Computed values

- RuGaC (#11): DFT-r2SCAN density of states within about 0.4 eV of the Fermi level 0.417 states/eV per atom
- CO2-I: rVV10 lowest optical phonon at the zone centre (negative if imaginary) 73.05 cm⁻¹